Simulation summary

Crystal & Space group & System & Theory & Remark & Result \\
\hline
α-quartz SiO2(0001) with 9.7 geminal silanols per nm² & - & etch step (*O)SiF3 + PF5(g) → *OPF4 + SiF4(g) (PF5 breaking the last Si-O back bond; once the site has reacted with 1 HF), 1.44 nm² cell & r2SCAN+rVV10 & not checked against measurements; includes a rearrangement after desorption; other bonds change too & E_des of the gaseous product -1.73 eV \\
amorphous InGaZnO₄ cooled from the melt at 3 K/ps & - & O atom (bonded to 2 In, 1 Ga and 1 Zn at 1.90 to 2.23 Å), non-defective cell, melt-quench realization 3 & LAK on r2SCAN geometries & such values missed their lab check; a learned potential made the glass & NQCC C_Q for ¹⁷O -2.69 MHz \\
otherwise passivated Si(001)-(2×1):Cl surface & - & reaction AsH2C(CH3)3(g) → AsHC(CH3)3* + H* (dissociative adsorption) at the two atoms of one dimer (bare Si and bare Si), periodic cell with a 2.36 nm² cross section & HSE06-D3(BJ)//r2SCAN+rVV10 & not checked against measurements & energy change on reactant adsorption (adsorbed minus separated) -2.03 eV; ΔE from reactants at infinite separation to product -2.64 eV \\
PtAl & #198 & free-standing (110) slab, 1.72 nm thick,, 30 atomic planes, both surfaces ending in Al 0.65 Å above the adjacent Al/Pt plane as cut, [001] transport direction, at 300 K & PBEsol on rescaled r2SCAN geometries & not checked against measurements & ballistic conductance divided by width (Gb/W) 7.28 G₀/nm; G_ballistic/A 0.328 ×10¹⁵ S/m²; ratio of ballistic conductance per cross-sectional area to that of the bulk 1.57; electrical conductivity normalized to the bulk value for the same constant relaxation time 1.07 \\